Calculated properties

Within r2SCAN+rVV10, Al–Si–O–N glass (40.1 at.% Al, 2.1 at.% Si, 44.5 at.% O and 13.3 at.% N) (remark: a learned potential made the glass; this method failed its lab check; its conductivities tend to be low) is found to have a thermal conductivity (Allen-Feldman, 300 K) of 1.52 W m⁻¹ K⁻¹ and a thermal diffusivity κ/(ρc) at 300 K of 0.634 mm²/s.